When monoclinic Tl2PbTcBr8 (P2/m) is calculated with r²SCAN+rVV10, the energy of formation is -0.8 eV per atom. When the 99Ru Mössbauer spectrum of C20H24Cl2N8Ru (I4) is calculated with r²SCAN+rVV10, the isomer shift against Ru metal (Ru) is -0.52 mm/s, the quadrupole coupling (Ru) is 0.68 mm/s, the field gradient Vzz (Ru) is 8.71 ×10²¹ V/m² and the field gradient's asymmetry (Ru) is 0.00. When tetragonal Sr2CuRhO6 (I4/m) is calculated with r2SCAN, the plasma frequency is 1.99 eV, the rms Fermi velocity is 3.06 ×10⁵ m/s, the resistivity times mean free path is 43.6 ×10⁻¹⁶ Ω m², the lowest plasma frequency is 1.70 eV, the highest plasma frequency is 2.47 eV and the resistivity times mean free path along best axis is 33.6 ×10⁻¹⁶ Ω m². We ran r²SCAN+U on triclinic Mg2FeTeO6 (P1) and found that its nearest neighbours (Te–O) is 1.92 Å, its nearest neighbours (Fe–O) is 2.01 Å and its nearest neighbours (Mg–O) is 2.01 Å.